According to DFT-r2SCAN, Ag6 F14 Zn3 (P3, #143) has a volume of 13.3 Å³ per atom.

At the DFT-r2SCAN level, the 99Ru Mössbauer spectrum of FeRuPt14 (Amm2) shows a Ru isomer shift δ (vs. Ru metal) of -0.37 mm/s, an eQV_zz(Ru) of -0.35 mm/s, an electric field gradient Vzz at Ru of -4.47 ×10²¹ V/m² and a ruthenium electric field gradient (EFG) asymmetry parameter of 0.46.

At the r2SCAN+rVV10 level, Ce1 P8 Sr4 Th3 (R-3m, #166) shows an energy separation ΔE to the next valence band of 0.00 eV.

According to r2SCAN+rVV10, C11H11Fe2NO7S2 (P-1, #2) has an electric field gradient Vzz at N of -11.9 ×10²¹ V/m², a nitrogen electric field gradient (EFG) asymmetry parameter of 0.02, a N quadrupolar coupling constant CQ (absolute value) of 5.87 MHz and a highest NQR transition frequency for N of 4.43 MHz.

At the r2SCAN+U level, Cs1 Mn1 Mo2 O8 (C2/m, #12) shows a heat of formation of -2.05 eV per atom.

At the DFT-r2SCAN level, Au2 Rh1 Sc1 (P4/mmm, #123) shows a volume-normalised absorption cross-section of a small spherical particle in water over 400–700 nm of 9.0 μm²/μm³ and a volume-normalised absorption cross-section of a small spherical particle in water over 700–1350 nm of 1.7 μm²/μm³.

According to DFT-r2SCAN, SrCuMgF6 (P-31c) has a minimum magnesium–fluorine bond distance d_min of 1.98 Å, a minimum copper–fluorine bond distance d_min of 2.02 Å and a minimum strontium–fluorine bond distance d_min of 2.44 Å.

According to DFT-r2SCAN, Cr1 Mn2 N1 Sn1 (P4/mmm, #123) has a modulus of rigidity (G) of 62.4 GPa, a Young modulus of 155 GPa, a Poisson's coefficient ν of 0.24, a calculated density of 7.04 g cm⁻³, a bulk modulus −V(∂P/∂V) of 98.8 GPa and a universal anisotropy index A^U of 0.07.

At the r2SCAN+rVV10 level, Br1 Ca1 H1 (Cmcm, #63) shows an energy above the hull (EAH) of 17 meV atom⁻¹, an E_coh per atom of 3.54 eV per atom and a calculated density of 3.19 g cm⁻³. In the lab, Br1 Ca1 H1 (PbFCl type, P4/nmm) shows a density of 3.41 g/cm³.

At the DFT-r2SCAN level, BaNpO4(OH)·H2O (P-1) shows an electron DOS effective mass of 41 m_0, a 300 K effective density of conduction-band states NC of 6.5e+21 cm^-3, a splitting between the lowest and second-lowest conduction bands of 0.09 eV, an effective mass (holes) of 4.8 m_0, a valence-band density-of-states effective mass of 4.5 m_0 and a 300 K effective density of valence-band states NV of 2.4e+20 cm^-3.

At the r2SCAN+U level, Cd1 F8 Mn2 Pb1 (Cmmm, #65) shows a highest spin moment in any atom-centred sphere of 4.24 μB.

According to DFT-r2SCAN, F6 Fr3 Yb1 (R-3m, #166) has a minimum ytterbium–fluorine bond distance d_min of 2.14 Å and a minimum francium–fluorine bond distance d_min of 2.99 Å.

At the DFT-r2SCAN level, Hf3Ir5 (Cmmm) shows an ε2 at 0.5 eV excluding the intraband (Drude) term of 52, an ε2 at 0.75 eV excluding the intraband (Drude) term of 35, an ε2 at 1 eV excluding the intraband (Drude) term of 27, an ε2 at 1.25 eV excluding the intraband (Drude) term of 29, an ε2 at 1.5 eV excluding the intraband (Drude) term of 28 and an ε2 at 2 eV excluding the intraband (Drude) term of 25.

According to r2SCAN+U, Mo2O4(PO4) (P212121) has a minimum phosphorus–oxygen bond distance d_min of 1.52 Å and a minimum molybdenum–oxygen bond distance d_min of 1.80 Å.

According to DFT-r2SCAN, Al1 Au8 Sc2 (Immm, #71) has a volume of 18.0 Å³ per atom.

According to DFT-r2SCAN, Cu1 La5 (P4/mmm, #123) has a wavelength of the reflectance dip of 610 nm and a reflectance at the dip of 62 %.